CoSnCl<sub>5</sub>F [P1] (at 1 GPa) was studied in DFT (r2SCAN), where its largest spin moment on one atom equals 2.604 μB.

Within DFT (r2SCAN), NaFeO<sub>3</sub> [R-3c] (on the lattice of NaRuO3) (remark: doubtful: the cells may differ in a second way, such as a distortion that only some of them made, so their differences needn't come from the stated change) is found to have a largest spin moment on one atom of 3.029 μB.